First-principles data

## amorphous multicomponent oxide with In, Ga and Zn cations in a mole ratio of 1:4:1, O atom (neighbours Ga at 1.81 Å (which has 4 O), Zn at 2.03 Å (4 O), In at 2.12 Å (6 O)), non-defective cell, melt-quench realization 6, spectrum broadened by 1 eV, photon energies calibrated using the experimental ZnO peak
r²SCAN with a full core hole results
remark: not checked against measurements; a learned potential made the glass
peak cross-section of the O K-edge absorption (1st of 2 peaks): 1.13 Mb
peak cross-section of the O K-edge absorption (2nd of 2 peaks): 0.74 Mb

## a (111) superlattice of perovskite BaTiO3 and BaSnO3, 2 and 2 cation planes in turn, stress-free, space group R-3m
r²SCAN+rVV10 results
remark: not checked against measurements; its symmetry isn't settled
largest displacement of O from its ideal site: 0.07 Å

## reaction of Hf(CH3O)2Cl2 with CH3OH to form Hf(CH3O)3Cl and HCl in the gas phase
ωB97X-D3(BJ) results
activation entropy at 298 K and 1 bar (from separated reactants, singlet path): -162.7 J/(mol K)
zero-point contribution to the activation enthalpy (from separated reactants, singlet path): -6.9 kJ/mol

## reaction Mo(CH3NCH2)(N(CH3)2)* → Mo(N(CH3)2)* + CH3NCH2* on Si-terminated Mo5Si3(110)
harmonic transition-state theory on optB88-vdW//rev-vdW-DF2 results
remark: the same calculation in rev-vdW-DF2 missed its lab check on barriers
log10 of the forward rate constant in s⁻¹ (200 °C): 2.3
log10 of the forward rate constant in s⁻¹ (300 °C): 4.2
log10 of the forward rate constant in s⁻¹ (400 °C): 5.6
log10 of the backward rate constant in s⁻¹ (300 °C, per site at unit coverages): 2.4

## α-cristobalite SiO2(101) with 4.9 single silanols per nm², surface O atom (bonded to H and Si, and to Mg of the adsorbate; level with the adsorbate-free surface's top heavy atom; one of 2 alike) beside the adsorbed product of the step O-Mg(C5H5)* + O3 → O-Mg(C5H5O3)* (earlier: MgCp2 binds at O-H and loses Cp as CpH), coverage 0.61 per nm²
HSE06 ΔSCF on r²SCAN+rVV10 geometries results
remark: its lab check passed, but had no case like this; the product may have lower forms
core-level O 1s binding energy (from the vacuum level of the adsorbate-free surface, calibrated to one measured line): 539.06 eV
core-level O 1s binding-energy shift (relative to the substrate's own line): 1.10 eV

## diamond cubic Si, nitrogen-carbon pair (NSi–CSi), total spin moment of 1 μB in the 0 charge state and 0 μB in the -1 charge state
HISS results
remark: such barriers missed their lab check, and real ones can be far lower
classical capture barrier from the configuration-coordinate curves (electron capture at charge 0): 0.32 eV
Marcus capture barrier (electron capture at charge 0): 0.28 eV
Marcus capture barrier (hole capture at charge -1): 0.67 eV

## Rh [Fm-3m], randomly distributed substitutional F on Rh sites, concentration of 12.0 per 100 host sites
PBEsol results
remark: the lattice partly rebuilt itself on relaxing
root-mean-square displacement of the atoms from their lattice sites: 0.31 Å
largest principal strain against the perfect crystal at equal volume (in any cell, uncertain by up to 2 points): 0.6 %

## wz-ZnO:Li,B with 8.33% Li and 8.33% B as percentages of all cation sites, cell relaxed to zero stress, single Zn40Li4B4O48 SQS, all units switched together via the layered hexagonal phase
PBEsol results
remark: the same calculation in r2SCAN+rVV10 missed its lab check; real films switch at far lower fields
intrinsic coercive field from the path's steepest slope (forward): 17.1 MV/cm
intrinsic coercive field from the path's steepest slope (backward): 23.6 MV/cm

## reaction Co(iPr-dad)2(g) + 2 SiCl4(g) + 2 H2(g) → CoSi2(s) + 6 C2H4(g) + 4 HCN(g) + 8 HCl(g), iPr-dad: 1,4-diisopropyl-1,4-diazabutadiene
rev-vdW-DF2 results
remark: this method missed its lab check, putting depositions too far uphill
electronic reaction energy: 15.46 eV
reaction free energy with each gas at 1 bar (200 °C): 4.30 eV
reaction free energy with each gas at 1 bar (300 °C): 2.23 eV
reaction free energy with each gas at 1 bar (400 °C): 0.18 eV

## V_O near the interface of orthorhombic HfO2 with its (100) face on amorphous Al2O3, o-HfO2, 0.1 Å from interface 2, 1×Al + 2×Hf coordination
HISS results
remark: one site in one model; includes a wider rearrangement of the stack; the same calculation in HSE06 missed its lab check
transition level above valence band of orthorhombic HfO2 (0/-2): 6.20 eV

## erbium-doped TiO2 anatase with interstitial hydrogen (1 Er in place of Ti and 1 H_int in 16 formula units), lowest in energy of the configurations tested, no applied stress, space group Pm
r²SCAN+rVV10 results
remark: not checked against measurements
mean bond length of Ti: 1.945 Å
effective coordination number of Ti: 5.8
mean bond length of Er: 2.157 Å
effective coordination number of Er: 5.9
mean bond length of H: 0.973 Å
effective coordination number of H: 1

## bare Co(0001), W atom (in F5W; bonded to 5 F, and to Co of the surface) of the adsorbed product of the step WF6 → WF5* + F*, coverage 1.19 per nm²
r²SCAN ΔSCF on r²SCAN+rVV10 geometries results
remark: its lab check passed, but had no case like this; its calibration, in a metal, may not carry over; the product may have lower forms; about the mean of a spin-split line; less sure for a transition metal in a compound
core-level W 4f7/2 binding energy (from the Fermi level, calibrated to one measured line): 33.57 eV

## RuSi [Pm-3m], [221] tensile deformation with full transverse and shear relaxation
r²SCAN results
remark: past the first instability in r2SCAN
strain energy (at 7.5% tensile strain): 45.0 meV/atom
strain energy (at 10% tensile strain): 76.0 meV/atom
strain energy (at 12.5% tensile strain): 111.6 meV/atom
strain energy (at 15% tensile strain): 149.8 meV/atom
strain energy (at 17.5% tensile strain): 189.3 meV/atom
strain energy (at 20% tensile strain): 229.0 meV/atom

## baddeleyite (ZrO2), nitrogen-carbon pair (NO–CO), charge +2, spin 1/2, on the O site with 3 Zr at a mean 2.09 Å and the O site with 3 Zr at a mean 2.09 Å, about C1 symmetry, nucleus: Zr with 6 O at 2.04 to 2.29 Å and 1 C at 2.41 Å, 2.41 Å from the atom with the most spin
HSE06 results
remark: hardly checked against measurements for such a metal; much of the isotropic part may be the PAW potential's error; the isotropic part is numerically unsure by about 3 MHz; the orbital term is left out, and may be large; the isotropic part lacks core polarization
isotropic ⁹¹Zr hyperfine coupling a: -23.6 MHz

## amorphous multicomponent oxide with In, Ga and Zn cations in a mole ratio of 4:1:1, In atom (bonded to 5 O; to 4 O without the defect; 2.83 Å from the defect) at interstitial H (charge +1; as a hydroxyl; nearest metals In at 2.5 Å, Zn at 2.5 Å, In at 2.6 Å, In at 2.8 Å and In at 3.0 Å)
r²SCAN results
remark: not checked against measurements; a learned potential made the glass; without the cell's charged background, about 0.2 eV higher per unit of positive charge; with the core hole its sign may differ
initial-state In 1s binding-energy shift (relative to its element's mean in the defect-free film): 0.20 eV
initial-state In 1s binding-energy shift (relative to the same atom without the defect): 0.11 eV

## Mo(CH3)F5(ads) → MoF5(ads) + CH3(ads) on Mo(111)
r²SCAN+rVV10//rev-vdW-DF2 results
remark: the same calculation in rev-vdW-DF2 missed its lab check; a lower path, on which other bonds change too, may exist; only an estimate, as no saddle converged
activation barrier from the adsorbed reactant: 1.38 eV

## reaction Ni(CH2CHCH)(Cp)* → Ni(Cp)* + CH2CHCH* on Al-terminated Ni2Al3(10-11)
harmonic transition-state theory on RPBE//rev-vdW-DF2 results
log10 of the forward rate constant in s⁻¹ (200 °C): 11.2
log10 of the forward rate constant in s⁻¹ (300 °C): 11.5
log10 of the forward rate constant in s⁻¹ (400 °C): 11.7
log10 of the backward rate constant in s⁻¹ (300 °C, per site at unit coverages): 1.8

## As2Se3 in non-crystalline form, reaction Se-Se + H2 → Se-H + H-Se of one molecule with one Se-Se bond, average of 3 typical bonds
PBE0-D3(BJ) on r²SCAN+rVV10 geometries results
remark: barely checked against measurements; a learned potential made the glass; probably about 0.2 eV too low, to judge by coupled cluster on molecules; many such bonds gave no path
transition-state energy (relative to the free gas and the empty glass): 1.68 eV
activation barrier (from the molecule's lowest state beside the bond): 1.43 eV

## amorphous Al2O3 bearing 7.2 OH groups per square nanometer, N atom (in C16H41N4Ta; bonded to C and Ta) of reacted Ta(NtBu)(NEt2)3 (turned into C16H41N4Ta (with H2 from the slab, on O)), adsorption density 0.45 nm⁻²
HSE06 ΔSCF on r²SCAN+rVV10 geometries results
remark: its lab check passed, but had no case like this; one small patch, and a learned potential made the glass; the surface is metastable, as it has a lower form; other products may be lower
core-level N 1s binding energy (from the vacuum level of the adsorbate-free surface, calibrated to one measured line): 401.64 eV

## am-Ga2O3, O atom (bonded to 4 Ga at 1.92 to 2.09 Å), undefected host, quenched structure no. 5
r²SCAN with semicore states results
remark: such values missed their lab check; a learned potential made the glass
quadrupole coupling C_Q of ¹⁷O: -1.33 MHz

## zinc-blende GeSi [F-43m], interstitial chromium (Cr_i), ordered approximant, q = +1 defect with 5 unpaired e⁻, 1E20 defects/cc, free-carrier scattering not included
HSE06 (partly with r²SCAN force constants) + T-matrix and Boltzmann transport results
remark: the same calculation in r2SCAN missed its lab check on dopants that give free carriers; leaves out scattering by the defect's spin or reorientation; the real, disordered material conducts heat much less well
mean phonon-defect scattering rate from the force-constant change alone (0.5 THz): 0.0017 ns⁻¹
mean phonon-defect scattering rate from the force-constant change alone (1 THz): 0.027 ns⁻¹
mean phonon-defect scattering rate from the force-constant change alone (1.5 THz): 0.15 ns⁻¹
mean phonon-defect scattering rate from the force-constant change alone (2 THz): 0.69 ns⁻¹
mean phonon-defect scattering rate from the force-constant change alone (3 THz): 16 ns⁻¹
mean phonon-defect scattering rate from the force-constant change alone (4 THz): 27 ns⁻¹

## Al6Re [Cmcm], vacancy-nitrogen pair (V_Al–N_i), vacancy on the 8e Al site, in a hole beside the vacant site
r²SCAN results
remark: another form may be the real one
relaxation volume (224-site supercell): 8.2 Å³
distance from the defect atom to the nearest Al atom: 1.80 Å
distance from the N defect atom to the center of the vacant site: 2.96 Å

## amorphous multicomponent oxide with In, Ga and Zn cations in a mole ratio of 3:1:1, O atom (neighbours Zn at 1.89 Å (which has 4 O), In at 2.03 Å (5 O), In at 2.12 Å (5 O)), non-defective cell, melt-quench realization 5, spectrum broadened by 1 eV, photon energies calibrated using the experimental ZnO peak
r²SCAN with a full core hole results
remark: such values missed their lab check; a learned potential made the glass
onset of the O K-edge absorption (where the cross-section reaches 0.25 Mb): 531.24 eV
centroid of the O K-edge absorption (over 528 to 548 eV): 538.43 eV
peak energy of the O K-edge absorption (1st of 3 peaks): 532.8 eV
peak energy of the O K-edge absorption (2nd of 3 peaks): 535.0 eV
peak energy of the O K-edge absorption (3rd of 3 peaks): 537.5 eV

## LiNbO3-type LiTaO3, substitutional iron on the lithium site (FeLi)
HSE06 results
distance from the Fe atom to its nearest neighbour, O (charge +4): 1.82 Å
displacement of the Fe atom from the lattice site (charge +4): 0.31 Å
distance from the Fe atom to its nearest neighbour, O (charge +2): 1.96 Å
displacement of the Fe atom from the lattice site (charge +2): 0.11 Å
distance from the Fe atom to its nearest neighbour, O (charge +1): 2.06 Å
displacement of the Fe atom from the lattice site (charge +1): 0.12 Å